Computed values

| Compound | Case | Functional | e²qQ/h of ²⁷Al [MHz] | Voronoi atomic spin population ρ [electrons] |
|---|---|---|---|---|
| aluminium nitride | Zr<sub>Al</sub>–Hf<sub>Al</sub> center, charge -1, spin 1/2, about Cs symmetry, nucleus: Al with 4 N at 1.83 to 1.90 Å, 3.22 Å from the atom with the most spin, mean of 2 alike | DD-PBE0 on HSE06 geometries | -3.51 | 0.005 |
| α-aluminum(III) oxide | Cr<sub>Al</sub>, charge +1, spin 1, about C1 symmetry, nucleus: Al with 6 O at 1.85 to 1.96 Å, 3.27 Å from the atom with the most spin | r²SCAN on HSE06 geometries | -1.71 | 0.004 |